{"compound": "TiHfPtSe6", "space_group": "P312", "method": "rVV10", "remark": "doubtful: the gap is so narrow that the bands may be inverted", "electron band mass [m_0]": 1.14}
{"compound": "InGaMgO4", "space_group": "Imma", "method": "LDA", "electron band mass [m_0]": 0.26}
{"compound": "KGe2H3O5", "space_group": "P1, no. 1", "method": "r²SCAN+D3(BJ)", "remark": "doubtful", "electron band mass [m_0]": 0.53}
{"compound": "Mg4S2SeTe", "space_group": "I-42m", "method": "r2SCAN", "electron band mass [m_0]": 0.29}